1. TaTiPtAl3 [P63mc, no. 186]: WC near-Fermi-level density of states (DOS, window half-width ≈ 0.4 eV) 0.696 states/eV per atom
2. BaPbHgO2Br2 [Cm, no. 8]: r2SCAN+rVV10 E_f -1.74 eV per atom
3. ordered YAs0.75Sb0.25 [Cmmm, no. 65], neutral point defect V_Y (next to 4 As and 2 Sb), 32 atoms per supercell, pure elements as reference: rMS-RPBEl (remark: doubtful: it includes the strain energy of another functional's geometry) formation enthalpy 5.54 eV
4. Cr4Fe5 [I4/mmm], Co substituting for Cr, 1 in 12: SOGGA11 (remark: doubtful: it includes the strain energy of another functional's geometry) ΔE_sub -0.31 eV
5. Hf9In2Ga25 [I4/mmm, no. 139], distant dopant pair: r²SCAN near-Fermi-level density of states (DOS, window half-width ≈ 0.4 eV) 0.254 states/eV per atom, defect pairing energy (negative when pairing is favourable) 0.016 eV
6. Hf4ZrTiN6 [P3], neutral Ti-on-Hf antisite (site 1 of 2), 36-atom cell, from the pure elements: HSE06 (remark: doubtful: it includes the strain energy of another functional's geometry) formation enthalpy 0.33 eV
7. TiVO4 [Pmma], (110) surface, 6.6 Å film: r²SCAN near-Fermi-level density of states (DOS, window half-width ≈ 0.2 eV) 0.112 states/eV per atom, electron spin polarization in an energy window around EF 99.52 %, maximum site-projected spin moment 1.418 μB
8. ordered LaAlSi0.5Ge0.5O5 [C2, no. 5]: OFR2 (remark: doubtful) hole effective mass (harmonic mean over directions) 3.052 m_e
9. Ni8P [I4/mmm, no. 139], point defect Co_Ni (next to 11 Ni and 1 P), on 1 of 24 sublattice sites: r²SCAN ΔE_sub 0.11 eV
10. Ag2GeSSe2 [Cmc21, no. 36], point defect In_Ge, on 1 of 6 sublattice sites: r²SCAN ΔE_sub -0.49 eV
11. AgTl2I3 [R-3, no. 148], point defect Te_I (1-fold site), on 1 of 18 sublattice sites: HSE06 computed largest eigenvalue gap in the neighborhood of the Fermi level 2.333 eV, computed E_gap (HOMO-LUMO) 0.000 eV, total spin moment ms of the cell 1 μB, maximum site-projected spin moment 0.434 μB
12. Ti5Sb3 [I4/mcm, no. 140]: PET-OMat-S (machine-learned potential) lowest zone-center optical phonon frequency (negative if imaginary) 61.32 cm⁻¹